compound  space group  case  functional  remark  result
purple gold (AuAl2)  -  Rh substitutional on Al, 1/32 substitution  LDA  doubtful  average DOS within approximately ±0.4 eV of the Fermi level 0.352 states/eV per atom
TaSnS2Se2  P-3m1  neutral Ta vacancy, simulation box of 24 atoms  TM  -  average DOS within approximately ±0.4 eV of the Fermi level 0.280 states/eV per atom
Fe6AlSi5  Immm  -  GGA-PBEsol  -  average DOS within approximately ±0.4 eV of the Fermi level 0.376 states/eV per atom
TaRe3S4Te4  R3m  In substituting for Ta, 1 in 4  HSEsol  -  average DOS within approximately ±0.4 eV of the Fermi level 0.271 states/eV per atom
Ca2PtAl3  R-3m  -  HSE06  -  average DOS within approximately ±0.4 eV of the Fermi level 0.363 states/eV per atom; modulus of rigidity (Hill average) 55.02 GPa; modulus of elasticity (Hill average) 134.0 GPa; elastic modulus C11 149.4 GPa; elastic modulus C12 41.42 GPa; elastic modulus C13 41.43 GPa
V3Cr4  R-3  Ti substitutional on Cr (next to 8 Cr), 1/16 substitution  r2SCAN+rVV10  -  average DOS within approximately ±0.4 eV of the Fermi level 0.999 states/eV per atom
BaAu  Pnma  -  GGA-PBEsol  -  average DOS within approximately ±0.4 eV of the Fermi level 0.638 states/eV per atom
Pd2In2Ga  Cm  -  GGA-PBEsol  -  average DOS within approximately ±0.4 eV of the Fermi level 0.289 states/eV per atom; ΔE_mix vs. P-3m1 Pd2In3 and P-3m1 Pd2Ga3 43.13 meV/atom